Formula; Symmetry; Theory; V/N [Å³/atom]
orthorhombic RhSbTe; Pmn21; LAK; 24.5